MnPt3Se8 [R-3m] | r2SCAN+rVV10 | Pugh ratio (K/G) 1.95 | longitudinal sound velocity 2.92 km/s | transverse elastic wave velocity vt 1.61 km/s | average sound velocity 1.80 km/s | characteristic Debye temperature Θ 189 K | κ_min 0.43 W/(m·K)